Calculated properties

amorphous InGaZnO_x (In/Ga/Zn molar ratio 2/1/3), In atom (bonded to 5 O; 3.20 Å from the defect) at an O vacancy holding two H (charge 0; as two H on metals; the missing O was bonded to 1 Ga and 3 Zn; nearest metals Zn at 1.9 Å, Zn at 2.0 Å, Zn at 2.5 Å, Ga at 3.2 Å and Zn at 3.3 Å) / r2SCAN meta-GGA (remark: such values missed their lab check, which had only other elements; a learned potential made the glass; the sign means little, as η is near 1) / quadrupole coupling C_Q of ¹¹⁵In: -127 MHz / field-gradient asymmetry η: 0.99
In-Zn-O in the amorphous phase (In:Zn at. ratio 2:1), In atom (bonded to 5 O at 2.03 to 2.41 Å), defect-free, melt-quenched sample 5 / HSE06 on r2SCAN geometries (remark: such values missed their lab check, which had only other elements; a learned potential made the glass) / quadrupole coupling C_Q of ¹¹⁵In: -219 MHz